The reaction O-H* + AsCl3 → O-AsCl2* + HCl (first ligand exchange) on (101) face of α-cristobalite (SiO2) bearing 4.9 single silanols (≡Si–OH) per square nanometre (A_cell = 1.63 nm²) was studied in r²SCAN+rVV10 (remark: this method missed its lab check on barriers), where its ΔE‡ relative to the adsorbed reactants equals 0.87 eV, its barrier height measured from the separated reactants equals 0.30 eV, its transition-state energy relative to the adsorbed products equals 0.46 eV and its overall barrier E_b (biggest climb from any state to a downstream state, up to and including desorption) equals 0.87 eV.